Simulation summary

tetragonal Pt<sub>2</sub>CoAl<sub>3</sub> (P4/mmm) / DFT (PBEsol) / elastic constant C33 242.2 GPa / elastic constant C44 91.71 GPa / Poisson's ratio (Hill average) 0.351 / longitudinal speed of sound in a polycrystal 5.128 km/s / transverse speed of sound in a polycrystal 2.457 km/s / elastic Debye temperature 347.4 K
tetragonal MgLi<sub>2</sub>SnS<sub>4</sub> (I-42m) / WC / calculated band gap 2.1 eV
trigonal PtCo<sub>4</sub>Ni<sub>3</sub> (P3m1) / DFT (PBEsol) / elastic constant C13 134.6 GPa / elastic constant C33 423.1 GPa / elastic constant C44 81.99 GPa / largest spin moment on one atom 1.723 μB / Poisson's ratio (Hill average) 0.305 / longitudinal speed of sound in a polycrystal 5.831 km/s
tetragonal CdZn<sub>3</sub>Te<sub>4</sub> (P-4m2) / DFT (PBEsol) / bulk modulus 48 GPa
monoclinic PdNiGe<sub>2</sub> (P2<sub>1</sub>/m), under 12 GPa / BEEF-vdW / density of states within about 0.2 eV of the Fermi level 0.321 states/eV per atom
tetragonal Ti<sub>5</sub>Al<sub>11</sub> (P4mm), +3.6% [110] uniaxial strain / EAM (force field) / energy relative to the unstrained cell 8.423 meV/atom / uniaxial stress, positive in tension 4.039 GPa
hexagonal SrHOBr (P6<sub>3</sub>mc) / HSE12 / calculated smallest direct gap 6.163 eV / hole mass (harmonic mean over directions) 1.339 m_e
orthorhombic SrGe<sub>2</sub>Se<sub>3</sub> (Immm) / hybrid DFT (HSE06) / energy of formation -0.8 eV per atom
rhombohedral CuTePSe (R3m) / PET-MAD-S 1.6 (machine-learned potential) / volume 24 Å³ per atom
montroydite (HgO) (Pnma), +1.5% uniaxial strain along [100], other dimensions held / PBEsol+D3(BJ) (remark: doubtful: it relaxed to a cell whose proportions differ from the given one's by over 8%) / calculated smallest direct gap 0.656 eV
monoclinic Sn<sub>4</sub>Ge<sub>2</sub>S<sub>3</sub>Te<sub>3</sub> (P2/m) / WC (remark: doubtful: it includes the strain energy of another functional's geometry) / energy of formation -0.2 eV per atom
CsYHgSe3 (Cmcm), +1.5% uniaxial strain along [010], other dimensions held / PET-OMAD-S+D3(BJ) (machine-learned potential) / energy relative to the unstrained cell 0.727 meV/atom / uniaxial stress, positive in tension 0.564 GPa
monoclinic ZrTi<sub>3</sub>Ni<sub>4</sub>In<sub>2</sub>Sb<sub>2</sub> (C2) / r²SCAN0 / calculated smallest direct gap 1.274 eV
orthorhombic La<sub>3</sub>TiO<sub>4</sub>Cl<sub>5</sub> (Pnma), (100) biaxial strain, ε = -3% / hybrid DFT (HSE06) / longest distance from La to its first shell of neighbours 2.270 Å / strain normal to the (100) plane 3.448 %
tetragonal MoCo<sub>4</sub>Al<sub>5</sub> (P4/mmm) / DFT (PBEsol) / calculated band gap 0.0 eV
rhombohedral LiHoO<sub>2</sub> (R-3m) / DFT (PBEsol) / volume 12 Å³ per atom